| crystal | system | theory | remark | result |
|---|---|---|---|---|
| bare α-Al2O3 (0001) substrate | Se atom (in HSe; bonded to H, and to Al of the surface) of reacted H2Se (split into HSe (on Al) and H (on O)), coverage 0.73 per nm² | r2SCAN+rVV10 | other products may be lower | Se–H bond length 1.47 Å; Se–Al bond length to the surface 2.35 Å; perpendicular height above the outermost heavy atom of the adsorbate-free substrate 2.9 Å |
| adsorbate-free Cu (111) facet | Se atom (bonded to 2 H, and to Cu of the surface) of intact adsorbed H2Se, coverage 1.14 per nm² | r2SCAN+rVV10 | - | Se–H bond length 1.47 Å; Se–Cu bond length to the surface 2.48 Å; perpendicular height above the outermost heavy atom of the adsorbate-free substrate 2.6 Å |
| adsorbate-free Rh (111) facet | Se atom (bonded to 2 H, and to Rh of the surface) of intact adsorbed H2Se, coverage 1.01 per nm² | r2SCAN+rVV10 | at best metastable, as a reacted form is lower | Se–H bond length 1.48 Å; Se–Rh bond length to the surface 2.40 Å; perpendicular height above the outermost heavy atom of the adsorbate-free substrate 2.5 Å |